crystal & system & method & remark & E_B of occupied level 1 (numbered from the HOMO, degenerate levels grouped) [eV] & E_B of occupied level 2 (numbered from the HOMO, degenerate levels grouped) [eV] & E_B of occupied level 3 (numbered from the HOMO, degenerate levels grouped) [eV] & E_B of occupied level 4 (numbered from the HOMO, degenerate levels grouped) [eV] & E_B of occupied level 5 (numbered from the HOMO, degenerate levels grouped) [eV] & E_B of occupied level 6 (numbered from the HOMO, degenerate levels grouped) [eV] \\
\hline
gaseous NbF5(AsH3) & name: (arsine)pentafluoroniobium & G0W0@ωB97X-D3(BJ)//ωB97X-D3(BJ) & not checked against measurements & 11.7 & 14.2 & 14.5 & 14.8 & 15.1 & 15.4 \\
gaseous [NbCl5]2 & name: niobium pentachloride dimer & G0W0@ωB97X-D3(BJ)//ωB97X-D3(BJ) & not checked against measurements & 11.2 & 11.5 & 11.9 & 12.3 & 12.5 & 12.6 \\